Computed values

Task: estimate the GGA-PBEsol result for layered hexagonal (held flat) AlN with Sc on 16.7% of the cation sites, with the dopants confined to every second basal plane (stress-free, Al40Sc8N48 cell) (remark: not checked against measurements).
Answer: energy relative to the wurtzite phase 114.2 meV per formula unit

Q: What does r²SCAN give for layered hexagonal (held flat) GaN with Sb on 8.33% of the cation sites (stress-free, one quasi-random Ga44Sb4N48 cell) (remark: not checked against measurements)?
A: The energy relative to the wurtzite phase is 483.4 meV per formula unit.

Q: What does LDA give for rock salt Al0.83Sc0.17N with La on 4.17% of the cation sites (stress-free, one quasi-random Al38Sc8La2N48 cell) (remark: the same calculation in r2SCAN+rVV10 missed its lab check)?
A: The energy relative to the wurtzite phase is 222.9 meV per formula unit.

Task: estimate the GGA-PBEsol result for lanthanum-doped zinc blende Al0.67Sc0.33N, 4.17 at.% on the cation sublattice (zero pressure, one Al30Sc16La2N48 SQS) (remark: not checked against measurements).
Answer: energy relative to the wurtzite phase 117.0 meV per formula unit

Q: What does LDA give for lanthanum-doped zinc blende GaN, 33.3 at.% on the cation sublattice (zero pressure, one Ga32La16N48 SQS) (remark: not checked against measurements; sensitive to the k-mesh or electronic state)?
A: The energy relative to the wurtzite phase is 39.2 meV per formula unit.

Q: What does r²SCAN give for Sc-substituted GaN in the rocksalt structure (Sc cation-site fraction 50%) (zero pressure, one Ga24Sc24N48 SQS) (remark: the same calculation in r2SCAN+rVV10 missed its lab check)?
A: The energy relative to the wurtzite phase is 190.6 meV per formula unit.

Q: What does GGA-PBEsol give for zinc blende ZnO with uncompensated vacancies on 6.25% of the O sites (Zn48O45 supercell, zero stress) (remark: not checked against measurements)?
A: The energy relative to the wurtzite phase is 13.1 meV per formula unit.

Q: What does HSE06 on r2SCAN+rVV10 geometries give for the planar-constrained layered hexagonal phase of GaN with 8.33% of the cations replaced by Zn and 8.33% of the anions by O (zero pressure, one Ga44Zn4N44O4 SQS) (remark: not checked against measurements)?
A: The energy relative to the wurtzite phase is 442.6 meV per formula unit.

Task: estimate the GGA-PBEsol result for ZB GaN containing 33.3% zinc and 16.7% niobium (cation basis) (zero pressure, one Ga24Zn16Nb8N48 SQS) (remark: not checked against measurements).
Answer: energy relative to the wurtzite phase 26.9 meV per formula unit

Q: What does LDA give for cubic (zinc blende) GaN with 2.08% cation substitution by Mg and 2.08% anion substitution by O (zero pressure, one Ga47MgN47O SQS) (remark: not checked against measurements)?
A: The energy relative to the wurtzite phase is 12.4 meV per formula unit.

Task: estimate the HSE06 on r2SCAN+rVV10 geometries result for rock salt Zn0.67Mg0.33O with uncompensated vacancies on 2.08% of the O sites (stress-free, one quasi-random Zn32Mg16O47 cell) (remark: the same calculation in r2SCAN+rVV10 missed its lab check).
Answer: energy relative to the wurtzite phase 125.5 meV per formula unit

Task: estimate the LDA result for rock salt AlN with Yb on 4.17% of the cation sites (stress-free, one quasi-random Al46Yb2N48 cell) (remark: the same calculation in r2SCAN+rVV10 missed its lab check).
Answer: energy relative to the wurtzite phase 209.7 meV per formula unit